* atomic H adsorbed on hydroxylated monoclinic ZrO2(-111) (bridging OH: 4.5 nm⁻²), adsorbate loading of 0.75 per nm²: r2SCAN+rVV10 (remark: a bond of the surface opens) d_min(H_ads-O_surf) 0.97 Å
* HBr on hydroxylated wz-ZnO(10-10) (3.0 terminal OH, 3.0 bridging OH, 3.0 H2O per nm²), coverage 0.75 per nm², reacted: split into Br (unbound) and H (on O), 1 Br-H bond opened: r2SCAN+rVV10 d_min(H_ads-O_surf) 1.00 Å, shortest H-bond distance r(H···Br), surface O-H donor 2.09 Å
* H(ads) on bare IrO2(110), atomic adsorption, adsorbate loading of 0.83 per nm²: rev-vdW-DF2 (remark: the thin slab distorts) d_min(H_ads-O_surf) 0.98 Å